Simulation summary

We ran r²SCAN on K2O4ScY (C2/m, #12) (remark: without LO-TO splitting) and found that its maximum zone-center phonon frequency (no LO-TO splitting) is 523 cm^-1. When Ba2Bi3K3 (I-42m, #121) is calculated with r2SCAN+rVV10, the volumetric mass density is 4.96 g/cm³, the ΔE vs. competing phases is 43 meV atom⁻¹ and the cohesive energy is 2.64 eV/atom.